Computed values

Crystal & Space group & System & Functional & Remark & Result \\
\hline
ReCl2Br2 & Immm & neutral Br interstitial, 30-atom cell, from the pure elements & r²SCAN+D3(BJ) & - & defect formation enthalpy ΔH$_f$ 2.16 eV \\
Cd4ZnSeTe4 & I-4m2 & - & HSE06 & - & unit-cell parameter a 4.523 Å; lattice constant c 31.98 Å; density ρ 5.605 g/cm³; average nearest-neighbour interatomic distance 2.744 Å; minimum interatomic distance 2.691 Å \\
Ti2IrPdCu2Al2 & P-4m2 & Fe substituting for Pd, 1 in 4 & r²SCAN+rVV10 & - & substitution energy 1.36 eV \\
(010)-oriented K$_2$LiInAs$_2$ surface & Cmce & film 7.8 angstroms in thickness & HSEsol & - & electron affinity (EA) 1.15 eV \\
MgSc$_6$Ir$_5$ & C2/m & point defect $\mathrm{Pt_{Ir}}$ (site 1 of 3), on 1 of 10 sublattice sites & MACE-MPA-0 (machine-learned potential) & - & substitution energy -0.42 eV \\
MgCrPd6 & P4/mmm & neutral Mg vacancy, 32-atom cell & PBEsol & - & average DOS within approximately ±0.4 eV of the Fermi level 1.062 states/eV per atom; total magnetic moment per cell 0.000 μ_B; maximum site-projected spin moment 2.874 μ_B \\
Ba$_2$Pt$_3$ & C2/c & point defect $\mathrm{Va_{Pt}}$[0] (site 1 of 2), 30 atoms/cell & r²SCAN+SOC & - & average DOS within approximately ±0.4 eV of the Fermi level 0.349 states/eV per atom \\
(010)-oriented FrRbCu$_2$Te$_2$ surface & Cm & film 4.3 angstroms in thickness & r²SCAN+rVV10 & - & electron affinity (EA) 2.43 eV \\
Co13Ni3 & Amm2 & neutral Ni vacancy (next to 10 Co and 2 Ni), 32-atom cell & PBEsol & - & average DOS within approximately ±0.4 eV of the Fermi level 1.010 states/eV per atom; spin polarisation of the electronic states near the Fermi level -56.93 %; total magnetic moment per cell 45.46 μ_B; maximum site-projected spin moment 1.705 μ_B \\
HfTi2Al4 & I4/mmm & - & HISS & - & average DOS within approximately ±0.2 eV of the Fermi level 0.460 states/eV per atom \\
GeScGaTe$_4$ & I-4 & - & optB88-vdW & doubtful: the gap is so narrow that the bands may be inverted & effective mass of electrons 0.47 m₀ \\
As$_2$Se$_3$ & P-3m1 & two-dimensional (2D) nanosheet, 1-layer-thick film & PBEsol+D3(BJ) & - & directional harmonic mean hole mass ⟨1/m$_h$*⟩⁻¹ 0.508 m₀ \\
W$_2$Cr$_2$CN$_3$ & P-6m2 & - & PBEsol & - & average DOS within approximately ±0.4 eV of the Fermi level 0.546 states/eV per atom \\
ordered SnTe$_{0.25}$Se$_{0.75}$ & Pm-3m & - & LDA & - & volume 27.5 Å3/atom \\
Zr2VSe6 & C2/m & - & r²SCAN+D3(BJ) & - & density ρ 5.324 g/cm³; average nearest-neighbour interatomic distance 2.598 Å; unit-cell edge length b 3.688 Å; interaxial angle β in the conventional cell 106.3 °; mean separation ⟨d⟩ between zirconium and its 6 closest neighbors 2.672 Å \\
Rb$_2$InBr$_5$ & P4/mmm & - & r2SCAN & - & effective mass of electrons 0.49 m₀ \\